Simulation summary

Calculations on an O atom (bonded to 2 Ga and 1 Zn at 1.84 to 1.96 Å) in a-InGaZnO$_{4}$ model prepared by cooling at 270 K/ps (non-defective cell, melt-quench realization 2) with LAK on r²SCAN geometries (remark: such values missed their lab check; a learned potential made the glass) yield a C_Q(¹⁷O) of 4.33 MHz.